Pb(OH)I (space group Pnma), N on O's site / r²SCAN with HSE06 band edges / zero-phonon line (ZPL) for electron capture at q = 0: 2.79 eV / Franck–Condon shift for electron capture at charge 0: 0.62 eV / avg. phonon energy (e⁻ capture at q = 0): 32 meV / lower bound on the Huang–Rhys factor S for electron capture in charge state 0: 19.5 / classical barrier for electron capture by multiphonon emission at a center of charge 0: 1.90 eV / emission maximum assuming radiative electron capture by a center of charge 0: 2.17 eV
double perovskite Sr2YOsO6, (10-1) slab, O-terminated, with O and O beneath / r2SCAN / Δz of surface O (positive away from the slab center): -0.35 Å
m-HfO2, fluorine-carbon pair (F_i–C_O) / HSE06 (remark: C_O–F_i(+1) can rearrange into a lower defect; C_O–F_i can rearrange into a lower defect) / (0/+) level relative to the valence band maximum: 3.20 eV / (0/+) level's depth below the conduction band minimum: 2.49 eV
monoclinic Sr2NbN3 (space group C2/c, monoclinic), (010) slab, terminated by 2 Sr, with 2 N beneath, from the bulk band edges / r2SCAN / E_vac − E_VBM: 2.53 eV